Calculated properties

1. trigonal Au2B4Mo [P-3m1]: DFT-r2SCAN total magnetic moment per atom 0.00 μB/atom
2. orthorhombic CuInS3Ti [Cmcm]: r²SCAN+rVV10 total magnetic moment per atom 0.00 μB/atom